Simulation summary

Q: What does DFT (r2SCAN) give for Mg$_2$SSe in R$\bar{3}$m?
A: The lattice constant a is 3.768 Å, the lattice constant c is 18.47 Å, the density is 3.502 g/cm³, the mean distance to the nearest neighbour is 2.648 Å, the shortest distance from Se to its first shell of neighbours is 2.699 Å and the longest distance from Se to its first shell of neighbours is 2.699 Å.

Q: What does DFT (PBEsol) give for InGeGaTe$_3$ in Fmm2?
A: The lattice constant a is 5.925 Å, the lattice constant b is 5.950 Å, the lattice constant c is 18.12 Å, the density is 6.653 g/cm³, the mean distance to the nearest neighbour is 2.917 Å and the mean distance from Te to its 5 nearest neighbours is 2.961 Å.

Task: estimate the DFT (r2SCAN) result for Ti3Al in Fmmm.
Answer: lattice constant a 5.598 Å, lattice constant b 5.599 Å, lattice constant c 8.492 Å, density 4.257 g/cm³, mean distance to the nearest neighbour 2.799 Å and mean distance from Ti to its 12 nearest neighbours 2.868 Å
Experiment gives Ti3Al (P63/mmc) a density of 4.2 g/cm³.

Task: estimate the DFT (r2SCAN) result for yttrium silver oxide (YAgO$_2$) in P6$_3$/mmc (under 12 GPa).
Answer: lattice constant a 3.376 Å, lattice constant c 12.23 Å, density 6.293 g/cm³, mean distance to the nearest neighbour 2.059 Å, shortest distance from Y to its first shell of neighbours 2.214 Å and longest distance from Y to its first shell of neighbours 2.214 Å